crystal  symmetry  system  functional  remark  highest zone-center phonon [cm-1]
GaHf4Si  #97  -  MACE-MPA-0 (machine-learned potential)  without LO-TO splitting  223
PtRb2S2  #71  on the lattice of K2PtS2  DFT-PBEsol  without LO-TO splitting  366
magnesium sesquicarbide  #12  -1.5% biaxial strain in the (100) plane  PET-MAD-S 1.6 (machine-learned potential)  without LO-TO splitting  1755
Ni3Co  #166  -  EAM (force field)  without LO-TO splitting  309